Calculated properties

A thin (101̄1)-oriented layer of As₂LaZn₂ (about 10 Å thick (on the ordered crystal's own axes), with Li for the outermost Zn) was studied in WC, where its DOS within ~0.2 eV of E_F equals 0.191 states/eV per atom.

Within PBEsol, the (100) face of CoPTe in Pmn2₁ (5.4 Å film) is found to have a DOS within ~0.2 eV of E_F of 0.720 states/eV per atom.

The (110) face of Au₄Bi₃Sn₂ in C2/m (7.9 Å film) was studied in PBEsol, where its DOS within ~0.2 eV of E_F equals 0.369 states/eV per atom.

Within HSE06, the (110) surface of Ti4IrCu in P4/mmm (8.5 Å film) is found to have a DOS within ~0.2 eV of E_F of 0.547 states/eV per atom.

Within WC, a thin (100)-oriented layer of Al₂HfTi₂ (about 7 Å thick (on the ordered crystal's own axes), with In for the outermost Al) is found to have a DOS within ~0.2 eV of E_F of 1.155 states/eV per atom.

The (010) face of CrFe₂Rh₃ in Cmmm (16.8 Å film) was studied in r²SCAN (remark: doubtful), where its DOS within ~0.2 eV of E_F equals 0.960 states/eV per atom, its spin polarization near the Fermi level equals -23.87 % and its largest single-site spin moment (m_max) equals 3.364 Bohr magnetons.

The (101̄0) face of Cu₂V in P6/mmm (10.7 Å film) was studied in LDA, where its DOS within ~0.2 eV of E_F equals 0.967 states/eV per atom.

The (100) surface of CoNbGe2 in P4/nmm (3.7 Å film) was studied in LDA, where its DOS within ~0.2 eV of E_F equals 0.825 states/eV per atom.

The (100) face of ScSiSm in I4/mmm (8.5 Å film) was studied in PBEsol, where its DOS within ~0.2 eV of E_F equals 3.638 states/eV per atom, its spin polarization near the Fermi level equals 89.27 % and its largest single-site spin moment (m_max) equals 5.713 Bohr magnetons.

Ga₂InNi₂ in P3̄m1 was studied in r2SCAN+rVV10, where its DOS within ~0.2 eV of E_F equals 0.298 states/eV per atom.

Within r²SCAN, the (10-10) surface of TaNbN2 in P-62m (14.6 Å film) is found to have a DOS within ~0.2 eV of E_F of 0.308 states/eV per atom.

Within LDA, the (101̄0) face of CMo₂Pt in P3̄m1 (10.0 Å film) is found to have a DOS within ~0.2 eV of E_F of 0.721 states/eV per atom.